Calculated properties

compound & case & theory & remark & e33 piezoelectric coefficient [C/m2] \\
\hline
wurtzite Zn0.67Mg0.33O doped with Sn (2.08% of cation sites), charge-compensated by cation vacancies (2.08% of cation sites) & fully relaxed, single Zn30Mg16SnO48 SQS, single domain & GGA-PBEsol & not checked against measurements; linear only in small strains; functionals disagree widely & 1.98 \\